tetragonal HfTiAu2 (No. 99)
functional: PBEsol
Debye temperature Θ_D from the average sound velocity: 280.8 K